First-principles data

At the MACE-MPA-0 (machine-learned potential) level, a neutral vacant Ga site in trigonal GaAl5As6 in P3m1 (48-atom cell, from the pure elements) shows a formation enthalpy of 2.96 eV.
According to GGA-PBEsol, the (001) surface of CsSbO2 in C2/c (9.4 Å film) has a conduction band minimum below the vacuum level of 2.01 eV.